Computed values

We ran PET-OMat-S+D3(BJ) (machine-learned potential) on InGaAl4As4Sb2 [Cm] and found that its Hill-averaged shear modulus G<sub>H</sub> is 32.48 GPa, its VRH-averaged elastic modulus E is 82.91 GPa, its largest normal-mode wavenumber at the simulation cell's Brillouin-zone center is 356.0 1/cm, its mixing energy relative to GaAl<sub>2</sub>As<sub>2</sub>Sb and InAl<sub>2</sub>As<sub>2</sub>Sb in the Imm2 structure is 3.545 meV per atom, its Poisson's ratio ν<sub>H</sub> in the Hill approximation is 0.276 and its estimated Vickers hardness (empirical correlation) is 4.905 GPa. When a (11-20)-oriented SnPbSe<sub>2</sub> surface [R-3m] (film thickness 4.3 Å) is calculated with PBE, the specific surface energy is 0.15 J/m².